DFT results

SSeW (No. 164)
functional: DFT-r2SCAN
hole Fröhlich polaron binding energy: 0.4 meV
electron Fröhlich polaron binding energy: 0.3 meV

rock salt OZn
functional: DFT-r2SCAN
hole Fröhlich polaron binding energy: 174 meV
electron Fröhlich polaron binding energy: 73 meV

half-Heusler PtSnTi
functional: DFT-r2SCAN
hole Fröhlich polaron binding energy: 10 meV
electron Fröhlich polaron binding energy: 7 meV

CuOSeY (No. 129)
functional: DFT-r2SCAN
hole Fröhlich polaron binding energy: 68 meV
electron Fröhlich polaron binding energy: 35 meV

B2O6Sr3 (No. 167)
functional: DFT-r2SCAN
hole Fröhlich polaron binding energy: 354 meV
electron Fröhlich polaron binding energy: 143 meV

AlGaO3 (No. 155)
functional: DFT-r2SCAN
hole Fröhlich polaron binding energy: 394 meV
electron Fröhlich polaron binding energy: 131 meV

AgInS2 (No. 166)
functional: DFT-r2SCAN
hole Fröhlich polaron binding energy: 35 meV
electron Fröhlich polaron binding energy: 29 meV

O8Sn3Ti (No. 71)
functional: DFT-r2SCAN
hole Fröhlich polaron binding energy: 211 meV
electron Fröhlich polaron binding energy: 200 meV

corundum-type Mg4O9Ta2 (No. 165)
functional: DFT-r2SCAN
hole Fröhlich polaron binding energy: 406 meV
electron Fröhlich polaron binding energy: 247 meV

calcite-type AlBO3
functional: DFT-r2SCAN
hole Fröhlich polaron binding energy: 349 meV
electron Fröhlich polaron binding energy: 258 meV

AgInP2Se6 (No. 163)
functional: DFT-r2SCAN
hole Fröhlich polaron binding energy: 29 meV
electron Fröhlich polaron binding energy: 11 meV

Ba5Nb4O15 (P-3m1)
functional: DFT-r2SCAN
hole Fröhlich polaron binding energy: 446 meV
electron Fröhlich polaron binding energy: 218 meV

Ca2O4Sn (No. 55)
functional: DFT-r2SCAN
hole Fröhlich polaron binding energy: 338 meV
electron Fröhlich polaron binding energy: 113 meV

MgS4Zn3 (No. 215)
functional: DFT-r2SCAN
hole Fröhlich polaron binding energy: 57 meV
electron Fröhlich polaron binding energy: 27 meV

Al8SbAs7 (F-43m)
functional: DFT-r2SCAN
hole Fröhlich polaron binding energy: 13 meV
electron Fröhlich polaron binding energy: 9 meV

beta-NOTa
functional: DFT-r2SCAN
hole Fröhlich polaron binding energy: 128 meV
electron Fröhlich polaron binding energy: 91 meV